Simulation summary

Sn2Ge3Se2Te2S (Cm, monoclinic)
functional: HSE
remark: doubtful: it includes the strain energy of another functional's geometry
mixing energy relative to Sn2Ge3Se2Te3 and Sn2Ge3Se2S3 in the Cm structure: 23.96 meV/atom